Computed values

Calculations on a sheet of Mo3WS4Se4 (R3m) (2 layers) with HSE06 (remark: doubtful) yield a CBM depth below vacuum of 3.5 eV.
Calculations on a nanosheet of bismuth oxide bromide with LDA yield a CBM depth below vacuum of 5.2 eV.
Calculations on the In2BAs3 (11-20) surface (P3m1) (8.0 Å film) with PBEsol+D3 yield a CBM depth below vacuum of 4.1 eV.
With PBEsol, we obtain for the monoclinic GaAlO3 (100) surface (5.8 Å film) a CBM depth below vacuum of 3.8 eV.
With PBE, we obtain for the γ-copper(I) bromide (110) surface (12.1 Å film) a CBM depth below vacuum of 4.0 eV.
With PBE+D3, we obtain for a nanosheet of Sb2Se2Te (R-3m) (2 layers) a CBM depth below vacuum of 4.7 eV.
With HSE06@PBE, we obtain for a (010) film of HfZrO4 (about 10 Å thick (on the ordered crystal's own axes), with S for the outermost O) a CBM depth below vacuum of 4.0 eV.
Calculations on a nanosheet of WSeTe (P6_3mc) (1 layer) with LDA (remark: doubtful) yield a CBM depth below vacuum of 3.2 eV.
Calculations on a nanosheet of Pb4S3O with PBE yield a CBM depth below vacuum of 2.9 eV.
With PBE, we obtain for the NbVO5 (010) surface (Cm) (5.6 Å film) a CBM depth below vacuum of 5.0 eV.
With PBEsol+D3(BJ), we obtain for the beta-silicon nitride (0001) surface (5.8 Å film) a CBM depth below vacuum of 4.0 eV. In experiments on Si3N4 (amorphous), the electron affinity is 2 eV.
With PBE, we obtain for the ordered Ge0.5Si0.5O2 (001) surface (P2_1/c) (4.7 Å film) a CBM depth below vacuum of 4.0 eV.